{"compound": "diamond cubic Si", "space_group": "Fd-3m", "system": "In on Si's site next to a vacancy of Si, charge -2, spin 1/2, about C2h symmetry, nucleus: Si with 4 Si at 2.35 to 2.36 Å, 3.91 Å from the atom with the most spin, mean of 4 alike", "method": "PBEsol on HSE06 geometries", "remark": "the isotropic part lacks core polarization", "²⁹Si a_iso [MHz]": -5.96, "A_dip(²⁹Si) (A∥ = A_iso + 2A_dip) [MHz]": -1.96}